Calculated properties

Compound & Symmetry & Functional & Result & measured \\
\hline
SrCaPd$_{2}$P$_{2}$ & No. 187 & r2SCAN meta-GGA & ρ 5.33 g/cm3; signed distance to the hull of all other phases (positive above) 7 meV per atom; cohesive energy E$_{c}$ 4.26 eV per atom; DOS at the Fermi level 0.45 per eV per atom & - \\
Ba$_{6}$WO$_{6}$(O$_{2}$)$_{3}$ & No. 148 & r2SCAN meta-GGA & ρ 5.78 g/cm3; signed distance to the hull of all other phases (positive above) 141 meV per atom; cohesive energy E$_{c}$ 5.25 eV per atom & - \\
Zr$_{2}$PH$_{2}$ & No. 164 & r2SCAN meta-GGA & ρ 5.50 g/cm3; signed distance to the hull of all other phases (positive above) 27 meV per atom; cohesive energy E$_{c}$ 4.86 eV per atom; DOS at the Fermi level 0.34 per eV per atom & - \\
Mg$_{2}$SnO$_{4}$ (magnesium orthostannate) & No. 65 & r2SCAN meta-GGA & ρ 4.73 g/cm3; signed distance to the hull of all other phases (positive above) 124 meV per atom; cohesive energy E$_{c}$ 4.97 eV per atom & Mg2SnO4 (Fd-3m): density 4.74 g/cm³ \\
Ta2HSe4 & R3m & DFT (PBE) & ρ 7.38 g/cm3; signed distance to the hull of all other phases (positive above) -81 meV per atom; cohesive energy E$_{c}$ 4.93 eV per atom; DOS at the Fermi level 0.39 per eV per atom & - \\
BiC$_{2}$O$_{3}$ & No. 12 & r2SCAN+rVV10 & ρ 5.74 g/cm3; signed distance to the hull of all other phases (positive above) 274 meV per atom; cohesive energy E$_{c}$ 5.32 eV per atom & - \\
Sr$_{2}$TaSbO$_{6}$ & No. 12 & r2SCAN meta-GGA & ρ 6.64 g/cm3; signed distance to the hull of all other phases (positive above) 157 meV per atom; cohesive energy E$_{c}$ 5.83 eV per atom & - \\
La3O4Cl & P4/mmm & r2SCAN meta-GGA & ρ 5.49 g/cm3; signed distance to the hull of all other phases (positive above) 58 meV per atom; cohesive energy E$_{c}$ 6.62 eV per atom & - \\
K$_{2}$LiGaF$_{6}$ & No. 225 & r2SCAN meta-GGA & ρ 3.59 g/cm3; signed distance to the hull of all other phases (positive above) -33 meV per atom; cohesive energy E$_{c}$ 4.26 eV per atom & - \\
K$_{2}$LaF$_{5}$ & No. 123 & r2SCAN+rVV10 & ρ 3.60 g/cm3; cohesive energy E$_{c}$ 4.98 eV per atom & - \\
KAuBr$_{2}$ & No. 121 & r2SCAN+rVV10 & ρ 5.29 g/cm3; signed distance to the hull of all other phases (positive above) 53 meV per atom; cohesive energy E$_{c}$ 2.95 eV per atom & - \\
LiNiGa$_{2}$ & No. 225 & DFT (PBE) & ρ 6.56 g/cm3; signed distance to the hull of all other phases (positive above) -8 meV per atom; cohesive energy E$_{c}$ 3.28 eV per atom; DOS at the Fermi level 0.26 per eV per atom & - \\
BaPdSi$_{3}$ & No. 107 & r2SCAN meta-GGA & ρ 5.46 g/cm3; signed distance to the hull of all other phases (positive above) 28 meV per atom; cohesive energy E$_{c}$ 4.53 eV per atom; DOS at the Fermi level 0.35 per eV per atom & - \\
KCuH$_{3}$ & No. 139 & r2SCAN meta-GGA & ρ 2.97 g/cm3; signed distance to the hull of all other phases (positive above) 90 meV per atom; cohesive energy E$_{c}$ 2.42 eV per atom & - \\
KAg & Fm-3m & r2SCAN+rVV10 & ρ 3.10 g/cm3; cohesive energy E$_{c}$ 1.75 eV per atom & - \\
Li$_{2}$CaGeO$_{4}$ (lithium calcium germanate) & No. 121 & r2SCAN meta-GGA & ρ 3.66 g/cm3; signed distance to the hull of all other phases (positive above) -15 meV per atom; cohesive energy E$_{c}$ 5.01 eV per atom & - \\
NH$_{4}$La(SO$_{4}$)$_{2}$ (lanthanum ammonium sulfate) & No. 11 & r2SCAN meta-GGA & ρ 3.26 g/cm3; signed distance to the hull of all other phases (positive above) -15 meV per atom; cohesive energy E$_{c}$ 4.59 eV per atom & - \\
CdMo$_{3}$S$_{4}$ & No. 1 & r2SCAN meta-GGA & ρ 5.82 g/cm3; signed distance to the hull of all other phases (positive above) -9 meV per atom; cohesive energy E$_{c}$ 4.48 eV per atom & - \\
Ti$_{2}$NbAl & No. 225 & r2SCAN meta-GGA & ρ 5.35 g/cm3; signed distance to the hull of all other phases (positive above) 54 meV per atom; cohesive energy E$_{c}$ 5.09 eV per atom; DOS at the Fermi level 0.84 per eV per atom & - \\
Be3AsP & Cc & r2SCAN+rVV10 & ρ 3.19 g/cm3; signed distance to the hull of all other phases (positive above) -2 meV per atom; cohesive energy E$_{c}$ 3.91 eV per atom & - \\
Ca5SnSb2 & I4/mcm & DFT (PBEsol) & ρ 3.98 g/cm3; DOS at the Fermi level 0.48 per eV per atom & - \\
Rb$_{2}$Ba$_{2}$PI$_{3}$ & No. 166 & r2SCAN+rVV10 & ρ 4.10 g/cm3; signed distance to the hull of all other phases (positive above) 12 meV per atom; cohesive energy E$_{c}$ 3.45 eV per atom & - \\
Tm$_{2}$NiPd$_{3}$In$_{2}$ & No. 224 & r2SCAN meta-GGA & ρ 10.85 g/cm3; signed distance to the hull of all other phases (positive above) 42 meV per atom; DOS at the Fermi level 0.50 per eV per atom & - \\
KLiSn$_{4}$Te$_{5}$ & No. 82 & DFT (PBE) & ρ 5.30 g/cm3; signed distance to the hull of all other phases (positive above) 45 meV per atom; cohesive energy E$_{c}$ 2.94 eV per atom & - \\